DFT results

With r2SCAN, we obtain for Va(O)[0] in Mo2LaRbO8 [P4/nnc] (24-atom cell, μi = μi(pure element)) a formation energy of 5.2 eV.

Calculations on Va(Nb)[0] (site 2 of 5) in ZnWNb14 [P4/mmm] (32-atom cell, μi = μi(pure element)) with PBEsol yield a formation energy of 2.6 eV.

Calculations on Va(Y)[0] in Pd9TiY2 [P4/mmm] (24-atom cell, μi = μi(pure element)) with MS-PBEl (remark: doubtful: it includes the strain energy of another functional's geometry) yield a formation energy of 5.5 eV.

Calculations on a neutral Pd vacancy (next to 10 Pd and 2 Ta) in TaPd7 [C2/m] (32-atom cell, Pd-rich) with HSE06 (remark: doubtful: it includes the strain energy of another functional's geometry) yield a formation energy of 2.1 eV.

With r2SCAN, we obtain for a neutral Ga vacancy (next to 2 Cu and 3 Ga) in SrCuGa6 [P4/mmm] (32-atom cell, from the pure elements) a formation energy of 1.1 eV.

With r2SCAN, we obtain for a neutral vanadium-on-Ir antisite defect (site 2 of 2) in Ir6MoV [P-6m2] (24-atom cell, μi = μi(pure element)) a formation energy of -0.1 eV.

With MACE-MPA-0 (machine-learned potential), we obtain for Sn(Ge)[0] (site 1 of 5) in SnGe11 [P31m] (36-atom simulation cell, Ge-rich chemical potentials) a formation energy of 0.0 eV.

With BEEF-vdW, we obtain for Va(Pt)[0] (site 2 of 3) in Zn6AgPt5 [Cmmm] (36-atom cell, μi = μi(pure element)) (remark: doubtful: it includes the strain energy of another functional's geometry) a formation energy of 1.1 eV.

With PBEsol, we obtain for Va(In)[0] (12-fold site) in In5Rh2 [C2/m] (28-atom simulation cell, Rh-rich chemical potentials) a formation energy of 0.5 eV.

Calculations on H(i)[0] in BiAu7 [Fm-3m] (32-atom simulation cell, Au-rich chemical potentials) with r²SCAN+rVV10 yield a formation energy of 0.7 eV.

With HSE06, we obtain for F(i)[0] in Hg2STe [I-42d] (32-atom cell, μi = μi(pure element)) (remark: doubtful: it includes the strain energy of another functional's geometry) a formation energy of -0.9 eV.

Calculations on Va(Cd)[0] (site 2 of 3) in Cd6S5Se [C2] (36-atom cell, μi = μi(pure element)) with r2SCAN yield a formation energy of 4.5 eV.

With r²SCAN+D3(BJ)-ATM, we obtain for Mg(i)[0] in Sn2ZnMg3O8 [Imm2] (28-atom cell, μi = μi(pure element)) a formation energy of 2.1 eV.

Calculations on Va(V)[0] in VSbO5 [C2/c] (28-atom cell, μi = μi(pure element)) with N12 (remark: doubtful: it includes the strain energy of another functional's geometry) yield a formation energy of 12.7 eV.

With HSE06, we obtain for Se(Au)[0] in TaAu3Se4 [P-43m] (32-atom cell, μi = μi(pure element)) (remark: doubtful: it includes the strain energy of another functional's geometry) a formation energy of 3.6 eV.

With MACE-MPA-0 (machine-learned potential), we obtain for In(Ba)[0] (site 1 of 3) in In2Ba4O [P21/m] (28-atom cell, μi = μi(pure element)) a formation energy of 1.2 eV.

With r²SCAN+SOC, we obtain for Va(Y)[0] (14-fold site) in Cu2AgY5 [I4/mcm] (32-atom cell, μi = μi(pure element)) (remark: doubtful: it includes the strain energy of another functional's geometry) a formation energy of 1.1 eV.

Calculations on Li(i)[0] in Sc2PAs [R-3m] (28-atom cell, μi = μi(pure element)) with r2SCAN yield a formation energy of 0.6 eV.

With r²SCAN+rVV10, we obtain for Va(Te)[0] (site 3 of 4) in VMo3Te8 [P-6m2] (36-atom cell, μi = μi(pure element)) a formation energy of 2.1 eV.

Calculations on K(Na)[0] (site 2 of 2) in Na2KAsI6 [R3] (40-atom cell, μi = μi(pure element)) with vdW-DF-cx (remark: doubtful: it includes the strain energy of another functional's geometry) yield a formation energy of -0.4 eV.

Calculations on Mg(In)[0] in In4Mg9 [I4/m] (39-atom simulation cell, Mg-rich chemical potentials) with LDA (remark: doubtful: it includes the strain energy of another functional's geometry) yield a formation energy of 0.0 eV.

With LDA, we obtain for Va(Y)[0] in Sn3Y4 [I-43d] (28-atom simulation cell, Y-rich chemical potentials) (remark: doubtful: it includes the strain energy of another functional's geometry) a formation energy of 3.4 eV.

With r²SCAN+rVV10, we obtain for a neutral H interstitial in CaNi5 [P6/mmm] (36-atom cell, Ni-rich) (remark: doubtful: it includes the strain energy of another functional's geometry) a formation energy of -0.2 eV.

With HSE06, we obtain for Va(N)[0] in LaBaNO [Pmc21] (32-atom cell, μi = μi(pure element)) (remark: doubtful: it includes the strain energy of another functional's geometry) a formation energy of 2.5 eV.

Calculations on a neutral Te vacancy (site 2 of 2) in Ge6S3SeTe2 [Pm] (24-atom cell, from the pure elements) with HSE06 (remark: doubtful: it includes the strain energy of another functional's geometry) yield a formation energy of 1.6 eV.

Calculations on Ti(Hf)[0] (site 3 of 3) in W3Ti2Hf3C4 [P3m1] (48-atom cell, μi = μi(pure element)) with MACE-MPA-0 (machine-learned potential) yield a formation energy of 0.2 eV.

With r2SCAN, we obtain for Va(Co)[0] in NiCo2Ta [P4/mmm] (32-atom cell, μi = μi(pure element)) a formation energy of 1.9 eV.

With HSE06, we obtain for In(Ga)[0] (site 1 of 2) in AlGa4InN6 [R3] (24-atom cell, μi = μi(pure element)) a formation energy of 1.5 eV.

With r²SCAN+SOC, we obtain for Va(Pd)[0] (site 1 of 4) in AuPd8Ca3 [Cm] (36-atom cell, μi = μi(pure element)) (remark: doubtful: it includes the strain energy of another functional's geometry) a formation energy of 1.2 eV.

Calculations on Va(Be)[0] in Be2MgP2 [P-3m1] (45-atom cell, μi = μi(pure element)) with HSE06 (remark: doubtful: it includes the strain energy of another functional's geometry) yield a formation energy of 2.6 eV.

Calculations on Va(Ag)[0] in AgSrSi [P63/mmc] (24-atom cell, μi = μi(pure element)) with HSE06 (remark: doubtful: it includes the strain energy of another functional's geometry) yield a formation energy of 1.4 eV.

Calculations on Zn(Mg)[0] in AlZnAu2Mg [P3m1] (30-atom cell, μi = μi(pure element)) with r2SCAN yield a formation energy of 0.7 eV.